Within HSE06 + spin-orbit coupling, electrons as charge carriers in BeS2Zn (I-42d) is found to have a thermopower at 600 K for a doping level of 1e+18 cm⁻³ of -483 μV/K, a thermopower at 600 K for a doping level of 1e+19 cm⁻³ of -290 μV/K, a thermopower at 600 K for a doping level of 1e+20 cm⁻³ of -140 μV/K and a thermopower at 600 K for a doping level of 1e+21 cm⁻³ of -61 μV/K.
Ba2Gd2O5 (P4mm) was studied in DFT (r2SCAN), where its pressure derivative of the highest mode frequency equals 11.1 cm-1/GPa, its mode gamma of the highest-energy phonon equals 1.14, its minimum Grüneisen coefficient of vibrational modes with wavenumbers of at least 50 cm-1 equals -1.47 and its bulk modulus of elasticity equals 66 GPa.
NdIr2B2 (Fddd) was studied in DFT (r2SCAN), where its average linear thermal expansivity at T = 300 K equals 5.8 ×10⁻⁶ K⁻¹, its average linear CTE (300–1000 K) equals 6.7 ×10⁻⁶ K⁻¹, its full-QHA average linear expansion coefficient α at 300 K equals 6.0 ×10⁻⁶ K⁻¹, its Gruneisen constant at 300 K equals 1.52, its thermal pressure coefficient γ_V at 300 K equals 3.5 MPa/K and its volumetric expansion from zero-point vibrations relative to the static lattice equals 0.44 % of volume.
Within DFT (r2SCAN), As3InO9 (Cc) (remark: signs depend on the cell's orientation) is found to have a piezoelectric stress constant (e11) of -0.06 C/m2, a piezoelectric stress constant (e12) of -0.11 C/m2, a piezoelectric stress constant (e13) of -0.12 C/m2, a piezoelectric stress constant (e15) of -0.03 C/m2, a piezoelectric stress constant (e24) of 0.23 C/m2 and a piezoelectric stress constant (e26) of 0.03 C/m2.
Within r²SCAN and r²SCAN+rVV10, Bi6Ca8Sr (R-3) is found to have a highest polar LO phonon frequency of 202 cm-1.
Nb3S4 (P63/m) was studied in DFT (r2SCAN), where its plasma frequency equals 1.7 eV, its square root of the mean-square Fermi velocity equals 0.19 ×10⁶ m/s, its Allen–Dynes logarithmically averaged phonon energy equals 19 meV, its α²F(ω)/ω-weighted RMS phonon energy equals 24 meV, its EPC constant λ × second moment of the phonon energy ⟨ω²⟩ equals 440 meV² and its phonon energy at 50% of the integrated e-ph coupling strength λ equals 19 meV.
Within DFT (r2SCAN), O5TaTe (P1) (remark: signs depend on the cell's orientation) is found to have a piezoelectric coefficient d31 of -0.1 pC/N, a piezoelectric coefficient d32 of 5.7 pC/N, a piezoelectric coefficient d33 of -1.7 pC/N, a piezoelectric coefficient d34 of -3.1 pC/N, a piezoelectric coefficient d35 of -0.4 pC/N and a piezoelectric coefficient d36 of -9.4 pC/N.
Within PBEsol + spin-orbit coupling, tetragonal tungsten disilicide (I4/mmm) is found to have a plasma frequency of 2.7 eV, a square root of the mean-square Fermi velocity of 0.71 ×10⁶ m/s, an Allen–Dynes logarithmically averaged phonon energy of 24 meV, an α²F(ω)/ω-weighted RMS phonon energy of 31 meV, an EPC constant λ × second moment of the phonon energy ⟨ω²⟩ of 81 meV² and a phonon energy at 50% of the integrated e-ph coupling strength λ of 22 meV. As measured, WSi2 (I4/mmm) has a plasma energy of 1.7 eV (in the basal plane, optical).
Within DFT (r2SCAN), AgLa2S4 (P21/c) is found to have an Ag RMS displacement per axis at 0 K of 0.052 Å, a La RMS displacement per axis at 0 K of 0.038 Å and a S RMS displacement per axis at 0 K of 0.055 Å.
Within r²SCAN+rVV10, LaAgMgTe3 (P21/m) is found to have an average on-site IFC (Ag) of 62 N/m, an average on-site IFC (La) of 87 N/m, an average on-site IFC (Mg) of 45 N/m and an average on-site IFC (Te) of 80 N/m.
AgAlGeTe4 (I-4) was studied in r²SCAN+rVV10 and r²SCAN, where its Raman shift Δν̃ of the most intense peak equals 79 cm-1, its integrated intensity of the strongest Raman line as a percentage of the total equals 26, its Raman scattering efficiency S of the strongest mode equals 21000 ×10⁻⁹ per cm per sr, its combined scattering efficiency of all Raman-active modes equals 79000 ×10⁻⁹ per cm per sr and its isotropic average of the electronic dielectric tensor equals 10.20.
Within r²SCAN+rVV10, defect chalcopyrite zinc indium telluride (T = 300 K) is found to have a phonon thermal conductivity in the a direction inside one 100 nm grain of 2.2 W m-1 K-1, a phonon thermal conductivity in the b direction inside one 100 nm grain of 2.2 W m-1 K-1 and a grain-interior phonon thermal conductivity parallel to c at 100 nm grain size of 1.9 W m-1 K-1.